Formula & Space group & Case & experiment & Method & Computed energy band gap [eV] \\
\hline
RhVO$_{4}$ & I4$_{1}$md, tetragonal & - & - & HSE & 1.3 \\
ordered In$_{0.5}$Al$_{0.5}$F$_{2}$ & P4/mmm, tetragonal & start: r²SCAN & - & GW (G₀W₀@r²SCAN) & 5.7 \\
Sr$_{3}$BiBr$_{3}$ & Pm$\bar{3}$m, cubic & - & - & HSE & 2.2 \\
LiAlI$_{4}$ & I$\bar{4}$, tetragonal & - & - & HSE & 4.6 \\
ZrSeS & P$\bar{3}$m1, trigonal & - & band gap 1.46 eV (single crystal, n-type, approximate) & r²SCAN+rVV10 & 0.9 \\
SrZn$_{3}$O$_{4}$ & I$\bar{4}$2m, tetragonal & - & - & HSE & 3.0 \\
ScNbIr2Bi2 & I-42d & - & - & r²SCAN+rVV10 & 0.9 \\
NiAsP & Pmn2$_{1}$, orthorhombic & - & - & r²SCAN+rVV10 & 0.0 \\
La$_{2}$Ni$_{2}$CuBi$_{4}$ & P4mm, tetragonal & spin polarisation off & - & r²SCAN+rVV10 & 0.0 \\
α-BaSn(PO$_{4}$)$_{2}$ & - & - & optical gap 3.65 eV (UV absorption edge, UV-Vis absorption) & LDA & 4.2 \\
Sr2SnGeO6 & I4/m & - & - & DD-r²SCANH with spin-orbit coupling & 4.1 \\
BaLuCuS$_{3}$ & Cmcm, orthorhombic & - & - & r²SCAN+rVV10 & 1.3 \\